DFT results

1. RuOF adsorbed on Ru(0001) precovered with 5.9 N per nm², 1.02 nm² cell: rev-vdW-DF2 shortest ruthenium-ruthenium bond from adsorbate to surface 2.44 Å, smallest bond length between O of the adsorbate and Ru of the surface 2.00 Å, d(Ru–F) in the adsorbate 1.85 Å, d(Ru–O) in the adsorbate 1.78 Å
2. diamond-cubic Ge (Fd-3m) with 3.12% of its atoms replaced by Al (1.4×10²¹ cm⁻³), periodic neutral impurities, r2SCAN lattice of the undoped host, spin-orbit coupling neglected, conduction band minimum taken at the L point: LAK on r²SCAN geometries (remark: the same calculation in HSE06 missed its lab check) calculated band gap change of the undoped host at the same hole concentration in a jellium background 0.007 eV, absorption-edge blueshift for the pristine host with as many holes and a uniform compensating background 0.881 eV, hole effective mass from the plasma frequency (undoped host in jellium, same p) 0.329 m_e, ħω_p (unscreened, undoped host with jellium background, equal hole density) 2.39 eV